Simulation summary

formula & case & theory & remark & lower limit of log_10[R_uptake(Cu(111))/R_uptake(SiO₂)] at 150 °C & lower limit of log_10[R_uptake(Cu(111))/R_uptake(SiO₂)] at 250 °C & lower limit of log_10[R_uptake(Cu(111))/R_uptake(SiO₂)] at 350 °C & log10(uptake rate on Cu(111) / uptake rate on SiO₂) at 150 °C, upper limit & log10(uptake rate on Cu(111) / uptake rate on SiO₂) at 250 °C, upper limit & log10(uptake rate on Cu(111) / uptake rate on SiO₂) at 350 °C, upper limit \\
\hline
pristine Cu(111) compared to a-SiO₂ with a surface OH density of 4.1 per nm² & initial uptake of methoxo(methyl)bis(methylcyclopentadienyl)hafnium after the inhibitor pyridine (100 Pa; a layer with a one-molecule gap in each cell wherever it stays), 10 Pa precursor partial pressure & transition-state theory on optB88-vdW//r2SCAN+rVV10 (no better than guessing on published processes) & r2SCAN+rVV10 missed its lab check on sticking probabilities; first steps on ideal surfaces, not a film's selectivity; one patch of a glass that a learned potential made; the limits are for a further step that takes 1 s or no time; the reference surface relaxed to a lower form; the slab has a lower form; this approach missed its lab check on selectivity; uptake on Cu(111) may be too low & -10.3 & -9.7 & -9.2 & -2.1 & -3.1 & -3.6 \\